{"formula": "interstitial O near the interface of orthorhombic Hf0.5Zr0.5O2(100) on amorphous SiO2", "case": "0.4 Å into the orthorhombic Hf0.5Zr0.5O2 from interface 1, bonded to 1 Hf + 2 O at charge +2, bonded to 1 Hf + 1 Si + 1 Zr at charge -2", "xc": "HISS", "remark": "one site in one model; the defect moves or rebonds away from this site; the same calculation in HSE06 missed its lab check", "ε(0/-2) above the valence band of orthorhombic-phase Hf0.5Zr0.5O2 [eV]": 2.66}
{"formula": "amorphous indium gallium oxide with an atomic In:Ga ratio of 1:1", "case": "O atom (neighbours Ga at 1.97 Å (which has 5 O), In at 2.08 Å (5 O), In at 2.14 Å (5 O), In at 2.33 Å (7 O); 3.69 Å from the defect) at interstitial H (charge -1; as H on metal; nearest metals Ga at 1.8 Å, In at 1.9 Å, In at 3.0 Å, In at 3.6 Å and In at 3.7 Å)", "xc": "HSE06 ΔSCF on r²SCAN geometries", "remark": "not checked against measurements; a learned potential made the glass; usually not the lowest form at this charge; includes a lasting rearrangement of the glass; without the cell's charged background, about 0.2 eV higher per unit of positive charge", "ΔE_B(O 1s) with respect to the pristine-film O average [eV]": -0.68}
{"formula": "monoclinic hafnium oxide", "sg": "P21/c, monoclinic", "case": "substitutional La impurity at the Hf site next to a Cu interstitial (La_Hf–Cu_i), charge -1, spin 1/2, about C1 symmetry, nucleus: O with 1 Cu at 1.94 Å, 2 Hf at 2.09 to 2.10 Å and 1 La at 2.42 Å, 1.94 Å from the atom with the most spin", "xc": "r²SCAN on HSE06 geometries", "remark": "this charge is never the stable one", "¹⁷O quadrupolar coupling constant C_Q [MHz]": 3.16, "net spin within the atom's Voronoi cell [electrons]": 0.082}
{"formula": "SiO2/Si0.25Ge0.75(001) stack (unstrained substrate)", "case": "O atom (bonded to 2 Si at 1.64 to 1.65 Å with an angle of 157°; 3.5 Å from the defect's centre; 1.8 Å into the amorphous SiO2 from the interface) at a Ge dangling bond (backed by two Ge and one Si) (charge 0; spin moment 1 μB; 0.5 Å into the Si0.25Ge0.75 from the interface) in a stack", "xc": "PBEsol ΔSCF on HSE06 geometries", "remark": "atoms' shifts narrowly missed their lab check; one small model of the interface; the alloy is an ordered stand-in", "O 1s core-level shift in the initial-state approximation, with respect to the same atom in the absence of the defect [eV]": -0.03, "screening part of the defect-induced O 1s core-level shift (same atom, with vs. without the defect) [eV]": -0.03}
{"formula": "the reaction Ti(N(CH3)2)2Cl2* + H* → Ti(N(CH3)2)Cl2* + HN(CH3)2* on Si/Ti-terminated Ti5Si3(0001)", "xc": "rev-vdW-DF2", "remark": "this method puts whole depositions too far uphill; the program warned about an electronic state", "ΔE_r (each adsorbed species calculated separately) [eV]": 0.63}
{"formula": "excess Co atom in non-crystalline ZrO2", "case": "mean over the most stable site of each cell", "xc": "PBEsol on r²SCAN geometries", "remark": "not checked against measurements; a learned potential made the glass", "triple donor level (3+/2+) above E_v [eV]": 1.11, "double donor level (2+/+) above E_v [eV]": 2.26}
{"formula": "Ni at the Σ9 (221)[1-10] symmetric tilt boundary in face-centred cubic Rh", "case": "substitutional (Rh replaced), solute loading 2.31 atoms per nm²", "xc": "r²SCAN + Landauer transport", "remark": "this method missed its lab check on pure metals' clean boundaries; what a magnetic solute adds depends strongly on the functional; the functionals differ on the solute's moment; may not be converged", "segregation-induced change in GB specific resistance [fΩ m²]": 0.051, "area-normalized resistance [fΩ m²]": 0.455, "mean electron reflectivity [%]": 50.7, "areal Landauer conductance [×10¹⁵ S/m²]": 1.113}
{"formula": "cleavage of SiH3CH3* into SiH2CH3* + H* on a NiSi2(111) slab terminated by Si and pre-covered by 5.2 CH2CHCH2 per nm²", "case": "surface cell area 1.15 nm²", "xc": "RPBE//rev-vdW-DF2", "remark": "not checked against measurements; the surface itself rearranges; the layer has a lower arrangement that the search missed; the search may have missed a lower arrangement of the layer", "ΔE_r (each adsorbed species calculated separately) [eV]": 0.48}
{"formula": "zero-bias junction of w-Zn0.67Mg0.33O(0001) with Ta-terminated TaC(111) on both sides", "case": "8-cation-layer film, minority cations ordered in zigzag chains, rocksalt TaC electrodes strained to the film lattice, monodomain", "xc": "r²SCAN+rVV10", "remark": "not checked against measurements; an interface reacted; a band edge is near the Fermi level in r2SCAN+rVV10, so carriers may spill into the film", "mid-film out-of-plane polarization as a fraction of the bulk value [%]": 99}
{"formula": "gaseous Mg(NHMe)(NEtMe)", "case": "name: (ethylmethylamido)(methylamido)magnesium", "xc": "binary-encounter-Bethe (BEB) theory on Hartree-Fock orbitals with an ωB97M-V threshold", "remark": "not checked against measurements", "electron-impact ionisation rate coefficient for Maxwellian electrons at kT = 2 eV [m³/s]": 9.7e-16, "electron-impact ionisation rate coefficient for Maxwellian electrons at kT = 3 eV [m³/s]": 5.6e-15, "electron-impact ionisation rate coefficient for Maxwellian electrons at kT = 5 eV [m³/s]": 3e-14, "electron-impact ionisation rate coefficient for Maxwellian electrons at kT = 10 eV [m³/s]": 1.4e-13}
{"formula": "3C-SiC (F-43m) with Pb on 1.56% of the C sites (7.6×10²⁰ cm⁻³)", "case": "periodic array of neutral dopants, at the undoped r2SCAN lattice, no spin-orbit coupling", "xc": "DFT-r2SCAN", "remark": "not checked against measurements", "valence-band shift ΔE_v relative to the undoped crystal, aligned at the host cores [eV]": -0.131, "Bloch character retained by the valence band edge [%]": 85, "Pb character at the top of the valence band [%]": 1.1, "energy shift of the bottom of the conduction band on doping, with the cores of the host atoms lined up [eV]": -0.029, "spectral weight retained by the conduction band edge [%]": 97, "Pb contribution to the conduction band minimum [%]": 1.8}
{"formula": "cobalt", "sg": "Fm-3m, cubic", "case": "C-H interstitial pair, 108-site cell, pair separation 4.31 Å, no common host neighbours, C with 6 and H with 6 Co neighbours", "xc": "RPBE on rescaled r²SCAN geometries", "remark": "not checked against measurements", "pair binding energy (positive when binding is favorable) [eV]": -0.005}